[r2SCAN] La3Ga5GeO14 (space group P3): max. k_t² = 0.6 %, maximum longitudinal piezoelectric strain coefficient = 5.5 pC/N, highest longitudinal piezoelectric stress constant = 0.46 C m⁻², max. clamped-film piezoelectric constant e31,f = 0.73 C m⁻², maximum longitudinal piezoelectric voltage coefficient = 33.0 mV m/N, maximum energy harvesting figure of merit e31,f²/ε = 3.3 GPa
[r2SCAN] Cu2Al2Te3S (space group C2): max. k_t² = 0.1 %, maximum longitudinal piezoelectric strain coefficient = 1.3 pC/N, highest longitudinal piezoelectric stress constant = 0.11 C m⁻², max. clamped-film piezoelectric constant e31,f = 0.05 C m⁻², maximum longitudinal piezoelectric voltage coefficient = 15.1 mV m/N, maximum energy harvesting figure of merit e31,f²/ε = 0.0 GPa
[r²SCAN+rVV10] Li3ErI6 (space group C2): max. k_t² = 3.6 %, maximum longitudinal piezoelectric strain coefficient = 15.4 pC/N, highest longitudinal piezoelectric stress constant = 0.30 C m⁻², max. clamped-film piezoelectric constant e31,f = 0.23 C m⁻², maximum longitudinal piezoelectric voltage coefficient = 171.3 mV m/N, maximum energy harvesting figure of merit e31,f²/ε = 0.6 GPa
[r²SCAN, with HSE06's ε∞] Mn3PaO6 (space group P1): max. k_t² = 9.6 %, maximum longitudinal piezoelectric voltage coefficient = 91.1 mV m/N, maximum energy harvesting figure of merit e31,f²/ε = 6.5 GPa, maximum thickness-shear electromechanical coupling coefficient k² = 7.9 %